Formula  Space group  Case  measured  Method  Result
Te2Br  Pmmn  -  Te2Br (orthorhombic, Pnma): density = 5.8 g/cm³  r2SCAN  calculated density 4.68 g/cc; decomposition energy (negative if stable) 29 meV per atom; cohesive energy 2.11 eV atom⁻¹
MnPS4  P-1  -  -  r2SCAN+rVV10  calculated density 2.82 g/cc; cohesive energy 3.77 eV atom⁻¹
strontium calcium nitride Sr2CaN6  C2/m  -  -  PBE  calculated density 3.77 g/cc; decomposition energy (negative if stable) 6 meV per atom; cohesive energy 4.56 eV atom⁻¹; density of states at the Fermi level 0.50 per eV per atom
lithium hafnium zirconium nitride LiHfZrN3  R-3m  -  -  r2SCAN  calculated density 7.77 g/cc
CuCo3Ru4O12  Im-3  -  -  r2SCAN  calculated density 6.91 g/cc; decomposition energy (negative if stable) 154 meV per atom; cohesive energy 4.91 eV atom⁻¹; density of states at the Fermi level 0.20 per eV per atom
Pd3Br2Cl4  C2/m  -  -  r2SCAN  calculated density 4.30 g/cc; decomposition energy (negative if stable) 31 meV per atom; cohesive energy 2.80 eV atom⁻¹
ZrSi2N4  Imma  -  -  PBE  calculated density 4.67 g/cc; decomposition energy (negative if stable) 459 meV per atom; cohesive energy 5.97 eV atom⁻¹
BaAuTl3  I4mm  -  -  PBE  calculated density 9.93 g/cc; decomposition energy (negative if stable) 19 meV per atom; cohesive energy 2.52 eV atom⁻¹; density of states at the Fermi level 0.59 per eV per atom
hafnium cobalt germanide HfCo4Ge2  P4_2/mnm  -  -  PBE  calculated density 10.04 g/cc; decomposition energy (negative if stable) 72 meV per atom; cohesive energy 5.16 eV atom⁻¹; density of states at the Fermi level 0.89 per eV per atom
copper scandium chloride Cu4ScCl7  F-43m  spin polarisation off  -  r2SCAN+U  calculated density 3.20 g/cc
Mg2ScAlSe5  P-3m1  -  -  r2SCAN+rVV10  calculated density 4.18 g/cc; decomposition energy (negative if stable) 27 meV per atom; cohesive energy 4.25 eV atom⁻¹
cesium magnesium antimonide CsMgSb  P6_3/mmc  -  -  r2SCAN+rVV10  calculated density 3.83 g/cc; cohesive energy 2.42 eV atom⁻¹
GeSi4O10  P4/mcc  -  -  r2SCAN  calculated density 2.20 g/cc; decomposition energy (negative if stable) 44 meV per atom; cohesive energy 6.13 eV atom⁻¹
yttrium cobalt germanide YCo4Ge2  P4_2/mnm  -  -  PBEsol  calculated density 8.34 g/cc; density of states at the Fermi level 0.77 per eV per atom
cesium silver oxide CsAgO  Cmcm  -  CsAgO (KAgO type, I-4): density = 5.1 g/cm³ (directly measured density)  r2SCAN  calculated density 4.74 g/cc; cohesive energy 2.96 eV atom⁻¹
intermetallic EuNi2  Fd-3m  -  -  r2SCAN  calculated density 9.52 g/cc; decomposition energy (negative if stable) -3 meV per atom; cohesive energy 3.98 eV atom⁻¹; density of states at the Fermi level 1.25 per eV per atom
magnesium iron oxide Mg2Fe2O5  P2_1/c  -  -  r2SCAN+U  calculated density 4.53 g/cc; decomposition energy (negative if stable) 82 meV per atom
ordered Na1.5Li0.5GeO3  C2/m  -  -  r2SCAN  calculated density 4.47 g/cc; decomposition energy (negative if stable) 27 meV per atom; cohesive energy 4.44 eV atom⁻¹
Sr7Ca5Cd4  P4mm  -  -  r2SCAN  calculated density 3.23 g/cc; cohesive energy 1.87 eV atom⁻¹
rocksalt ErBi  -  -  -  r2SCAN+rVV10  calculated density 10.37 g/cc; decomposition energy (negative if stable) -311 meV per atom; density of states at the Fermi level 0.12 per eV per atom
potassium cobalt oxide K2CoO3  Cmcm  -  -  r2SCAN+U+rVV10  calculated density 2.91 g/cc
cesium cadmium oxide Cs2CdO2  Pbcn  -  -  r2SCAN  calculated density 5.67 g/cc; cohesive energy 2.86 eV atom⁻¹
calcium manganese indium oxide CaMnInO4  Imma  -  -  r2SCAN+U+rVV10  calculated density 4.93 g/cc; decomposition energy (negative if stable) 115 meV per atom
Cs3IO5  Cmcm  -  -  r2SCAN  calculated density 5.05 g/cc; decomposition energy (negative if stable) -59 meV per atom; cohesive energy 3.19 eV atom⁻¹